First-principles data

- Tl3Sm3HfS8 (R-3m): r2SCAN+rVV10 electron mass (in the ab plane) 0.43 m_e, electron mass (along c) 3.6 m_e
- Li4HgSb2 (R-3m): r2SCAN+rVV10 electron mass (in the ab plane) 0.55 m_e, electron mass (along c) 0.28 m_e
- C₁₄H₁₄O₂Se (P1̄, no. 2): r2SCAN+rVV10 electron mass (at 8° from b) 1.1 m_e, electron mass (at 19° from [101]) 8.1 m_e, electron mass (at 28° from [10−1]) 14 m_e
- K₂ZnSi₄O₁₀ (P2₁2₁2₁, no. 19): r2SCAN electron mass (along a) 0.50 m_e, electron mass (along c) 0.51 m_e, electron mass (along b) 0.51 m_e
- C₁₂H₁₈BrNO₃ (P2₁, no. 4): r2SCAN+rVV10 electron mass (along b) 1.9 m_e
- Rb₂UCl₅ (Pnma, no. 62): r2SCAN+U electron mass (along a) 20 m_e, electron mass (along b) 43 m_e
- Rb₄SnSiSe₆ (P1, no. 1): r2SCAN+rVV10 electron mass (at 4° from c) 0.94 m_e, electron mass (at 20° from the normal to the bc plane) 1.3 m_e, electron mass (normal to the ac plane) 3.6 m_e
- Zn2Sn2AsP3 (C2): r2SCAN electron mass (at 31° from c) 0.085 m_e, electron mass (along b) 0.088 m_e, electron mass (at 31° from the normal to the bc plane) 0.096 m_e